DFT results

According to r2SCAN, an O atom (bonded to 2 In and 1 Ga; 2.53 Å from the defect) at an O vacancy (charge +2; the missing O was bonded to 1 Ga and 2 Zn; nearest metals Zn at 2.0 Å, Zn at 2.0 Å, Ga at 2.6 Å, Ga at 2.9 Å and In at 3.7 Å) in InGaZnO4 (amorphous) (remark: such values missed their lab check; a learned potential made the glass; includes a lasting rearrangement of the glass) has a C_Q (e²qQ/h) of ¹⁷O of 4.57 MHz and an electric field gradient asymmetry parameter of 0.17.